At the r2SCAN+U level, KNaMnO₂ in Cccm shows a magnetic moment of 0.0 Bohr magnetons per atom.
According to r2SCAN, Ag₃Ga₈Al₂ in C2/m has an atomic volume of 18 A^3/atom.